Simulation summary

With r²SCAN, we obtain for fluorite-type lutetium dihydride a net magnetic moment of 0.00 μB/atom.

Calculations on YNiBC [P4/nmm, #129] with r²SCAN yield a formation energy of -0.60 eV/atom.

With r²SCAN, we obtain for CrB-type NdPt a formation energy of -1.26 eV/atom. Experimentally, NdPt (phase not stated) has a formation enthalpy of -208.8 kJ/mol (298 K, high temperature calorimetry).

With r²SCAN, we obtain for SmPdP [P6_3/mmc, #194] a volume of 19.6 Å³/atom.

With r2SCAN, against HSE06's band edges, we obtain for H_i in NaNbO2 [P6_3/mmc, #194] a defect's donor level, below the conduction-band bottom of 0.97 eV, an interstitial hydrogen's acceptor level above the valence-band top of 1.62 eV and a defect's deepest level, from the nearer band edge of 0.97 eV.

Calculations on magnesium-doped GaSe with a dopant concentration of 10^16.55 cm⁻³, grown at 900 °C and anion share 1 with r2SCAN yield a log10 of the holes per cm³ of 16.32, a log10 of the compensating charge per cm³ of 14.01, a log10 of the solubility per cm³ of 17.03 and a supersaturation of -0.117 eV.

Calculations on Cd3PCl3 [Pm-3m] with r2SCAN+rVV10 yield a formation energy of -0.92 eV/atom.

With r²SCAN, we obtain for Th3C2N [P-3m1, #164] a volume of 18.8 Å³/atom.

With GGA-PBEsol, we obtain for the TiC/AlN/GaN heterostructure under +0% strain with an 11-monolayer barrier and In in channel monolayer 4 (remark: planes in order from the GaN) a sheet density of 15.3 10¹²/cm², a mean barrier height of 2.14 eV, a least buckling of a nitride plane of 0.57 Å, a depth of the electron gas of 7.70 Å and a subband splitting of 0.995 eV.

With r²SCAN, we obtain for TaWSi4 [C2/m, #12] a volume of 13.9 Å³/atom.

Calculations on H_i in DyCu2Si2 [I4/mmm, #139] with DFT-LDA (remark: 4f moments left out) yield a binding energy of one added H atom of -0.50 eV, a volume that one added H atom takes up of 2.4 Å³ and a change of the cell's net moment with one H atom added of 0.00 μB.

Calculations on CoNiP [F-43m, #216] with r²SCAN yield a density of 7.18 g/cm³, an energy above competing phases of -16 meV/atom, a cohesive energy of 4.76 eV/atom and a states at Fermi level of 0.41 per eV per atom.

Calculations on TbNi2BeB5 [Imm2] with r²SCAN (remark: 4f moments left out) yield a net magnetic moment of 0.00 μB/atom.

Calculations on Ba3Zn6Si4TeO20 [C2/m, #12] with r²SCAN yield a density of 5.03 g/cm³, an energy above competing phases of -12 meV/atom and a cohesive energy of 5.18 eV/atom. In the lab, Ba3Zn6Si4TeO20 (monoclinic) shows a density of 5.025 g/cm³ (X-ray).

Calculations on Si: silicon with 1 Li and 1 H added, and 1 Si removed, in charge state −2, structure 2a3a56 with PBEsol yield an energy from the start of -0.30 eV.

With r²SCAN, we obtain for LaNdThAl6 [P-3m1, #164] (remark: 4f levels left out) a calculated band gap of 0.00 eV.